First-principles data

## hexagonal barium bromide, holes
HSE06 + spin-orbit coupling results
Seebeck coefficient at 900 K and a carrier concentration of 1e+18 cm⁻³: 760 μV/K
Seebeck coefficient at 900 K and a carrier concentration of 1e+19 cm⁻³: 562 μV/K
Seebeck coefficient at 900 K and a carrier concentration of 1e+20 cm⁻³: 364 μV/K
Seebeck coefficient at 900 K and a carrier concentration of 1e+21 cm⁻³: 169 μV/K

## triclinic LiBeBO3 (P-1, #2), CB electrons
HSE06 + spin-orbit coupling results
Seebeck coefficient at 900 K and a carrier concentration of 1e+18 cm⁻³: -602 μV/K
Seebeck coefficient at 900 K and a carrier concentration of 1e+19 cm⁻³: -405 μV/K
Seebeck coefficient at 900 K and a carrier concentration of 1e+20 cm⁻³: -220 μV/K
Seebeck coefficient at 900 K and a carrier concentration of 1e+21 cm⁻³: -103 μV/K

## monoclinic SrYAuTe3 (P2_1/m, #11), CB electrons
HSE06 + spin-orbit coupling results
Seebeck coefficient at 900 K and a carrier concentration of 1e+18 cm⁻³: -463 μV/K
Seebeck coefficient at 900 K and a carrier concentration of 1e+19 cm⁻³: -339 μV/K
Seebeck coefficient at 900 K and a carrier concentration of 1e+20 cm⁻³: -161 μV/K

## Zn3MoN4 (Pmn21), electrons
r2SCAN + spin-orbit coupling results
Seebeck coefficient at 900 K and a carrier concentration of 1e+18 cm⁻³: -812 μV/K
Seebeck coefficient at 900 K and a carrier concentration of 1e+19 cm⁻³: -613 μV/K
Seebeck coefficient at 900 K and a carrier concentration of 1e+20 cm⁻³: -415 μV/K
Seebeck coefficient at 900 K and a carrier concentration of 1e+21 cm⁻³: -218 μV/K

## triclinic Ba3Si2B6O16 (P-1, #2), CB electrons
HSE06 + spin-orbit coupling results
Seebeck coefficient at 900 K and a carrier concentration of 1e+18 cm⁻³: -578 μV/K
Seebeck coefficient at 900 K and a carrier concentration of 1e+19 cm⁻³: -381 μV/K
Seebeck coefficient at 900 K and a carrier concentration of 1e+20 cm⁻³: -196 μV/K
Seebeck coefficient at 900 K and a carrier concentration of 1e+21 cm⁻³: -72 μV/K

## hexagonal Sr3GaN3 (P6_3/m, #176), CB electrons
r2SCAN + spin-orbit coupling results
remark: The undoped crystal's own electrons and holes change the coefficient by 10 μV/K or more up to 10¹⁸ per cm³ at 900 K, and the second set's often at heavier doping and lower temperature too. Those values hang on the gap, and on giving electrons and holes the same relaxation time. r2SCAN usually makes a gap too narrow. HSE06 gives these bands a gap of 1.43 eV
Seebeck coefficient at 900 K and a carrier concentration of 1e+18 cm⁻³: -414 μV/K
Seebeck coefficient at 900 K and a carrier concentration of 1e+19 cm⁻³: -268 μV/K
Seebeck coefficient at 900 K and a carrier concentration of 1e+20 cm⁻³: -108 μV/K

## orthorhombic SrLaGa3O7 (Cmm2, #35), CB electrons
HSE06 + spin-orbit coupling results
Seebeck coefficient at 900 K and a carrier concentration of 1e+18 cm⁻³: -519 μV/K
Seebeck coefficient at 900 K and a carrier concentration of 1e+19 cm⁻³: -322 μV/K
Seebeck coefficient at 900 K and a carrier concentration of 1e+20 cm⁻³: -144 μV/K

## triclinic CdAlCl4 (P-1, #2), holes
r2SCAN + spin-orbit coupling results
remark: The holes are so heavy that they may hop rather than move in bands, which the calculation assumes
Seebeck coefficient at 900 K and a carrier concentration of 1e+18 cm⁻³: 789 μV/K
Seebeck coefficient at 900 K and a carrier concentration of 1e+19 cm⁻³: 590 μV/K
Seebeck coefficient at 900 K and a carrier concentration of 1e+20 cm⁻³: 391 μV/K
Seebeck coefficient at 900 K and a carrier concentration of 1e+21 cm⁻³: 185 μV/K

## monoclinic C2H4N8O2Rb2 (P2_1/c, #14), CB electrons
HSE06 + spin-orbit coupling results
remark: The electrons are so heavy that they may hop rather than move in bands, which the calculation assumes
Seebeck coefficient at 900 K and a carrier concentration of 1e+18 cm⁻³: -759 μV/K
Seebeck coefficient at 900 K and a carrier concentration of 1e+19 cm⁻³: -560 μV/K
Seebeck coefficient at 900 K and a carrier concentration of 1e+20 cm⁻³: -362 μV/K
Seebeck coefficient at 900 K and a carrier concentration of 1e+21 cm⁻³: -157 μV/K

## trigonal YbMg2Sb2 (P-3m1, #164), holes
HSE06 + spin-orbit coupling results
Seebeck coefficient at 900 K and a carrier concentration of 1e+18 cm⁻³: -303 μV/K
Seebeck coefficient at 900 K and a carrier concentration of 1e+19 cm⁻³: 292 μV/K
Seebeck coefficient at 900 K and a carrier concentration of 1e+20 cm⁻³: 234 μV/K
Seebeck coefficient at 900 K and a carrier concentration of 1e+21 cm⁻³: 116 μV/K

## monoclinic AgZnInTe3 (Cm, #8), CB electrons
r2SCAN + spin-orbit coupling results
remark: The undoped crystal's own electrons and holes change the coefficient by 10 μV/K or more up to 10¹⁸ per cm³ at 900 K, and the second set's often at heavier doping and lower temperature too. Those values hang on the gap, and on giving electrons and holes the same relaxation time. r2SCAN usually makes a gap too narrow. HSE06 gives these bands a gap of 0.87 eV
Seebeck coefficient at 900 K and a carrier concentration of 1e+18 cm⁻³: -256 μV/K
Seebeck coefficient at 900 K and a carrier concentration of 1e+19 cm⁻³: -202 μV/K
Seebeck coefficient at 900 K and a carrier concentration of 1e+20 cm⁻³: -138 μV/K

## skutterudite iridium triphosphide (Im-3, #204), holes
r2SCAN + spin-orbit coupling results
remark: The undoped crystal's own electrons and holes change the coefficient by 10 μV/K or more up to 10¹⁸ per cm³ at 600 K and up to 10¹⁹ at 900 K, and the second set's often at heavier doping and lower temperature too. Those values hang on the gap, and on giving electrons and holes the same relaxation time. r2SCAN usually makes a gap too narrow. HSE06 gives these bands a gap of 0.78 eV
Seebeck coefficient at 900 K and a carrier concentration of 1e+18 cm⁻³: 136 μV/K
Seebeck coefficient at 900 K and a carrier concentration of 1e+19 cm⁻³: 161 μV/K
Seebeck coefficient at 900 K and a carrier concentration of 1e+20 cm⁻³: 80 μV/K

## Ag5(PO4)Se (P4/nmm), electrons
r2SCAN + spin-orbit coupling results
remark: The undoped crystal's own electrons and holes change the coefficient by 10 μV/K or more up to 10¹⁸ per cm³ at 600 K and up to 10¹⁹ at 900 K, and the second set's often at heavier doping and lower temperature too. Those values hang on the gap, and on giving electrons and holes the same relaxation time. r2SCAN usually makes a gap too narrow. HSE06 gives these bands a gap of 1.34 eV
Seebeck coefficient at 900 K and a carrier concentration of 1e+18 cm⁻³: -177 μV/K
Seebeck coefficient at 900 K and a carrier concentration of 1e+19 cm⁻³: -277 μV/K
Seebeck coefficient at 900 K and a carrier concentration of 1e+20 cm⁻³: -130 μV/K

## MgInGaTe4 (I-4), holes
HSE06 + spin-orbit coupling results
Seebeck coefficient at 900 K and a carrier concentration of 1e+18 cm⁻³: 641 μV/K
Seebeck coefficient at 900 K and a carrier concentration of 1e+19 cm⁻³: 443 μV/K
Seebeck coefficient at 900 K and a carrier concentration of 1e+20 cm⁻³: 252 μV/K
Seebeck coefficient at 900 K and a carrier concentration of 1e+21 cm⁻³: 100 μV/K

## orthorhombic beryllium silicon nitride, holes
r2SCAN + spin-orbit coupling results
Seebeck coefficient at 900 K and a carrier concentration of 1e+18 cm⁻³: 806 μV/K
Seebeck coefficient at 900 K and a carrier concentration of 1e+19 cm⁻³: 608 μV/K
Seebeck coefficient at 900 K and a carrier concentration of 1e+20 cm⁻³: 410 μV/K
Seebeck coefficient at 900 K and a carrier concentration of 1e+21 cm⁻³: 219 μV/K

## tetragonal indium monofluoride (P4/nmm, #129), holes
r2SCAN + spin-orbit coupling results
remark: The undoped crystal's own electrons and holes change the coefficient by 10 μV/K or more up to 10²¹ per cm³ at 300 K, up to 10²¹ at 600 K and up to 10²¹ at 900 K, and the second set's often at heavier doping and lower temperature too. Those values, of which some even have their sign reversed, hang on the overlap, and on giving electrons and holes the same relaxation time. r2SCAN can close a real gap. HSE06 gives these bands no gap
Seebeck coefficient at 900 K and a carrier concentration of 1e+18 cm⁻³: -21 μV/K
Seebeck coefficient at 900 K and a carrier concentration of 1e+19 cm⁻³: -21 μV/K
Seebeck coefficient at 900 K and a carrier concentration of 1e+20 cm⁻³: -20 μV/K
Seebeck coefficient at 900 K and a carrier concentration of 1e+21 cm⁻³: -5 μV/K